| formula | symmetry | system | theory | remark | result |
|---|---|---|---|---|---|
| wurtzite GaN containing 16.7 at.% indium relative to total cations | - | (0001) layer under equibiaxial strain of +2%, one Ga₄₀In₈N₄₈ special quasi-random cell, domain-wall-free polarity inversion through the h-BN-like layered structure | LDA | not checked against measurements | ferroelectric switching barrier 458.4 meV per formula unit; energy of the switched state relative to the initial state, with the dopant sites unchanged 0.1 meV per formula unit; switched charge density along c divided by two (P_s) 123.5 μC/cm² |
| O-vacancy–2H complex near the interface of a HfO₂/SiO₂ bilayer on Si₀.₇₅Ge₀.₂₅(001) strained to Si | - | a-SiO₂ region, distance d = 0.9 Å from interface 1, SiO₂ on the top Si₀.₇₅Ge₀.₂₅(001) face | HSE06 | one site in one model | net spin moment, q = 0 0.00 μ_B |
| a-In₂O₃ | - | O atom (bonded to 4 In; 3.42 Å from the defect) at interstitial H (charge -1; as a hydroxyl; nearest metals In at 2.5 Å, In at 2.7 Å, In at 2.9 Å, In at 2.9 Å and In at 3.1 Å) | LAK on r2SCAN geometries | such values missed their lab check; a learned potential made the glass; the structure isn't a minimum in HSE06; it may ionize in a larger cell; metals trap two of the electrons, and in HSE06 such forms are almost never as stable as charge +1 | ¹⁷O quadrupole coupling constant (C_Q) 1.87 MHz |
| gaseous Ge(OMe)2 | - | name: dimethoxogermanium | binary-encounter-Bethe (BEB) theory on G0W0 levels//ωB97X-D3(BJ) | not checked against measurements | total EI cross section (10 eV) 0.0160 Å²; total EI cross section (12 eV) 0.541 Å²; total EI cross section (15 eV) 1.80 Å²; total EI cross section (20 eV) 4.58 Å²; total EI cross section (30 eV) 8.69 Å²; total EI cross section (50 eV) 12.2 Å² |
| amorphous Ga-Zn oxide (Ga:Zn = 1:5) | - | O atom (bonded to 4 Zn; to 5 Zn without the defect; 1.88 Å from the defect) at interstitial H (charge -1; as a hydroxyl; nearest metals Zn at 2.5 Å, Zn at 2.6 Å, Zn at 2.7 Å, Zn at 2.8 Å and Zn at 2.9 Å) | HSE06 on r2SCAN geometries | such values missed their lab check; a learned potential made the glass; metals trap two of the electrons, and in HSE06 such forms are almost never as stable as charge +1; includes a lasting rearrangement of the glass | ¹⁷O quadrupole coupling constant (C_Q) 3.99 MHz |
| bare (111)-oriented Rh | - | loss peak (mostly the Si-H stretch of SiH bonded to three Rh) in the infrared difference spectrum (after less before, reacting groups only, field normal to the surface, 20 cm-1 line width) of the step SiH3* → SiH2* + H* (earlier: SiH4 dissociates at its bond to H), 1.0 nm² per periodic cell | r2SCAN+rVV10 | not checked against measurements; two H had left the Si atom beforehand, which the equation doesn't show; the product may have lower forms | loss of infrared intensity per cell, expressed as that of a single line of equal height 38 km/mol |
| interstitial Mg in amorphous Ru₇₂B₂₈ | - | starting positions at the largest voids, after relaxation, mean over sites | r2SCAN | a learned potential made the glass | Bader charge of Mg at its equilibrium site 1.61 e; Bader volume of Mg at its equilibrium site 5.0 Å³; atomic magnetic moment of Mg at a local energy minimum 0 μ_B; shortest Mg–X distance (X = any atom), relaxed geometry 2.39 angstrom |
| the gas-phase dissociative electron attachment e⁻ + WCl4(OiPr)2 → WCl3(OiPr)2 + Cl⁻ | - | - | B2GP-PLYP-D3(BJ)//ωB97X-D3(BJ) | not checked against measurements | 0 K thermochemical limit for the reaction -0.68 eV |
| substitutional C on the Si site near the SiO₂/4H-SiC(11-20) interface | - | 3.8 Å into the 4H-SiC from interface 1, at a site bonded to 4 C, Fermi level at the VBM of 4H-SiC, against graphite and Si | HISS | one site in one model; not checked against measurements | E_f (q = 0) 4.21 eV |
| ZrN | Fm-3m | P migration by the interstitial mechanism, at rest P takes a site of N and pushes that atom out, under 1 bar each of PH3 and H2, as if the solution stayed dilute and no compound formed | r2SCAN+rVV10 + harmonic transition-state theory on rescaled r2SCAN geometries and vibrations | not checked against measurements; the small cell strains the saddle, raising its energy | log₁₀ of the permeability Φ (atoms m⁻¹ s⁻¹) at 100 °C -91.2; log₁₀ of the permeability Φ (atoms m⁻¹ s⁻¹) at 400 °C -40.1; log₁₀ of the permeability Φ (atoms m⁻¹ s⁻¹) at 800 °C -16.3 |
| wurtzite GaN | - | Sc_Ga-B_Ga complex, charge +1, Cs symmetry, local vibrational mode: the 4th highest of 8, mostly of atoms other than the defect's B, in a phonon gap | r2SCAN | - | normalized kinetic energy distribution (KED) weight in the mode for a neighboring N atom 1.49 Å away from the defect's B 0.50; mode kinetic energy fraction on N at 1.53 Å from the defect B atom (higher value of 2 such neighbors) 0.17; KE(N)/KE(mode) for N at 1.53 Å from defect B (lower ratio of 2 such atoms) 0.10; squared amplitude of the normalized mass-weighted eigenvector on a Sc atom close to the defect 0.08 |
| perovskite SrTiO3 with 4 Ba for Sr in 8 formula units | - | one quasi-random cell, (111) film at -2% biaxial strain, space group Cc, pseudocubic axes a ≤ b ≤ c, single domain at 0 K and fixed strain | r2SCAN+rVV10 with PBEsol's Born charges and ε∞ | this method missed its lab check; functionals disagree on whether it's polar; for one orientation of the dopants; seems to include a switch that may be irreversible; the cell is polar, so this may be a frozen ferroelectric's response; r2SCAN+rVV10 missed a lab check of how strain shifts anatase's soft mode; omits the quantum motion that keeps real SrTiO3 non-polar | field-induced polarization perpendicular to the film at 1 MV/cm, for the softer field polarity 50.47 μC/cm²; out-of-plane W_st at 1 MV/cm (softer field polarity) 3.82 J/cm³ |
| bare buckled-dimer Ge(100)-p(2×2) + Br (4.7 nm⁻²) | - | recoil ejection of Br from the surface, 3.774 eV Br recoil perpendicular to and away from the surface, outermost site, 1 Br–Ge surface bond, cell area 1.28 nm², 0 K, one run | r2SCAN molecular dynamics | - | ΔE_pot at 17.5 fs 0.73 eV; ΔE_pot at 39.27 fs 1.64 eV; ΔE_pot at 66.81 fs 2.37 eV; ΔE_pot at 101.7 fs 2.76 eV; ΔE_pot at 137.7 fs 2.87 eV |
| HF-mediated Si–O bond scission in the SiO₂ model cluster SiF₃-OSi(OH)₃ in water | - | 1 extra explicit H2O, 1 M etchant, associative mechanism | ωB97M-V/SMD//B3LYP-D4 | this method missed its lab check | electronic energy of the pre-reaction complex with respect to the separated reactants -27.9 kJ/mol; E_el(TS1) − E_el(separated reactants) for Si–F bond formation with H transfer -15.0 kJ/mol; electronic energy of intermediate 1 (adduct) referenced to the infinitely separated reactants -38.5 kJ/mol; electronic energy of the second transition state (hydrogen transfer) with respect to the isolated reactants -21.6 kJ/mol; product complex (PC) electronic energy relative to infinitely separated reactants -26.8 kJ/mol |
| amorphous In-Ga-Zn oxide (In:Ga:Zn = 4:1:1) | - | O atom (bonded to 3 In and 1 Zn; 3.45 Å from the defect) at two interstitial H from a split H2 (charge 0; as one H on metal and a hydroxyl; the metals nearest to either H are In at 1.8 Å, In at 2.6 Å, In at 2.6 Å, In at 2.6 Å and In at 2.7 Å) | r2SCAN | not checked against measurements; a learned potential made the glass; with the core hole its sign may differ | O 1s BE shift (initial state only) vs. mean O BE of the defect-free film 0.20 eV; initial-state O 1s core-level shift (CLS) from the same atom's binding energy in the pristine structure -0.23 eV |
| the reaction HCl* → Cl* + H* on Al-terminated D023-ZrAl3(110) | - | - | optB88-vdW//rev-vdW-DF2 | not checked against measurements | surface reaction energy ΔE, each adsorbate in its own cell -1.88 eV |